Simulation summary

DFT (PBEsol) run on rhombohedral Co3 Nb2 Zn2 in No. 166, magnetic ordering: ferromagnetic finished: magnetic moment = 0.1 μB per atom
r²SCAN+rVV10 run on monoclinic C1 Mn2 N2 O2 in No. 12 finished: magnetic moment = 0.0 μB per atom
SOGGA run on Ta3Ir4Co in P4/mmm finished: magnetic moment = 0.3 μB per atom
HSE06 hybrid DFT run on monoclinic O6 U1 V2 in No. 12 finished: magnetic moment = 0.4 μB per atom